First-principles data

trigonal Sc2O2Se (P-3m1, #164) | r2SCAN+rVV10 | CBM effective mass: 0.76 m_e
RbBiSe2 (R-3m) | LDA (VWN) | CBM effective mass: 0.16 m_e
cubic barium hexafluoropalladate (Fm-3m, #225) | GGA-PBEsol (remark: doubtful) | CBM effective mass: 1.15 m_e
Cs2PoBrCl5 (I4mm) | r²SCAN | CBM effective mass: 0.65 m_e